Simulation summary

At the SevenNet-0 (machine-learned potential) level, a (100)-oriented La<sub>5</sub>P<sub>4</sub>S surface (space group I4/mmm, no. 139) (8.4 Å thick layer) shows a surface energy of 1.06 J/m².
At the PBEsol level, a (110)-oriented ZnCdS<sub>2</sub> surface (space group I-42d, no. 122) (4.0 Å thick layer) shows a surface energy of 0.39 J/m².
According to N12, a (100)-oriented NbTiO<sub>4</sub> surface (space group Pmma, no. 51) (3.9 Å thick layer) (remark: doubtful: it includes the strain energy of another functional's geometry) has a surface energy of 0.38 J/m².
According to SevenNet-0 (machine-learned potential), a (0001)-oriented Pd<sub>3</sub>Pt<sub>3</sub>Rh surface (space group R-3, no. 148) (9.0 Å thick layer) has a surface energy of 1.30 J/m².
At the rigid-ion Morse (force field) level, the (001) surface of Li2O (space group P42/mnm) (10.7 Å film) shows a surface energy of 1.04 J/m².
According to r²SCAN, a (110)-oriented NiPt<sub>2</sub>Co surface (space group P4/mmm, no. 123) (5.7 Å thick layer) has a surface energy of 2.19 J/m².
At the HISS level, the (10-10) surface of Co3Si2 (space group P-3m1) (9.7 Å film) (remark: doubtful: it includes the strain energy of another functional's geometry) shows a surface energy of 3.40 J/m².
At the PBEsol level, the (010) surface of PtNi3Si4 (space group P21/m) (6.8 Å film) shows a surface energy of 1.79 J/m².
At the r²SCAN level, the (110) surface of LaY3Ag2 (space group P4/mmm) (10.1 Å film) shows a surface energy of 0.94 J/m².
At the PET-OMat-S (machine-learned potential) level, a (11-20)-oriented NiPd<sub>3</sub>Co<sub>2</sub> surface (space group P3m1, no. 156) (6.6 Å thick layer) shows a surface energy of 1.72 J/m².
At the r2SCAN+rVV10 level, a (10-10)-oriented InAgNi<sub>2</sub> surface (space group P-3m1, no. 164) (10.2 Å thick layer) (remark: doubtful: it includes the strain energy of another functional's geometry) shows a surface energy of 1.59 J/m².
At the r2SCAN+SOC level, a (010)-oriented TlRbCsSb surface (space group Imm2, no. 44) (9.3 Å thick layer) (remark: doubtful: it includes the strain energy of another functional's geometry) shows a surface energy of 0.26 J/m².
At the PET-OMat-S (machine-learned potential) level, a (10-11)-oriented Sn<sub>4</sub>AuNi<sub>2</sub> surface (space group R-3m, no. 166) (3.6 Å thick layer) shows a surface energy of 0.66 J/m².
At the PET-OMat-S (machine-learned potential) level, the (11-20) surface of PdAs2O6 (space group P-31m) (4.9 Å film) shows a surface energy of 0.34 J/m².
According to HSE06, a (100)-oriented CrW<sub>2</sub>V<sub>5</sub> surface (space group I4/mmm, no. 139) (6.3 Å thick layer) (remark: doubtful: it includes the strain energy of another functional's geometry) has a surface energy of 3.17 J/m².
According to PBEsol, a (11-20)-oriented Sc<sub>2</sub>Te<sub>3</sub> surface (space group R-3, no. 148) (3.5 Å thick layer) has a surface energy of 0.67 J/m².
At the SevenNet-0 (machine-learned potential) level, a (100)-oriented AlGa<sub>2</sub>AgLa surface (space group I-4m2, no. 119) (4.3 Å thick layer) shows a surface energy of 0.90 J/m².
At the PBEsol level, a (110)-oriented Pt<sub>2</sub>ZrMg<sub>3</sub> surface (space group Pmc2<sub>1</sub>, no. 26) (3.7 Å thick layer) shows a surface energy of 1.42 J/m².
At the r²SCAN level, a (110)-oriented RuMnNbTi surface (space group F-43m, no. 216) (4.3 Å thick layer) (remark: doubtful) shows a surface energy of 2.25 J/m².
At the SCAN level, a (100)-oriented Ga<sub>3</sub>NP<sub>2</sub> surface (space group I-4m2, no. 119) (3.6 Å thick layer) (remark: doubtful: it includes the strain energy of another functional's geometry) shows a surface energy of 0.69 J/m².
At the PBEsol level, a (010)-oriented Cu<sub>2</sub>GeO<sub>3</sub> surface (space group Cc, no. 9) (10.6 Å thick layer) shows a surface energy of 0.57 J/m².
According to HSE12s, a (110)-oriented Zr<sub>3</sub>Hf<sub>2</sub>C<sub>2</sub>N<sub>3</sub> surface (space group I4/mmm, no. 139) (6.9 Å thick layer) (remark: doubtful: it includes the strain energy of another functional's geometry) has a surface energy of 1.69 J/m².
At the r²SCAN level, a (10-10)-oriented Ga<sub>3</sub>Rh<sub>2</sub>RuSc<sub>3</sub> surface (space group P-62m, no. 189) (18.9 Å thick layer) shows a surface energy of 1.73 J/m².
At the HSE06 level, the (11-20) surface of HfZr2SiC4 (space group P3m1) (3.4 Å film) shows a surface energy of 1.20 J/m².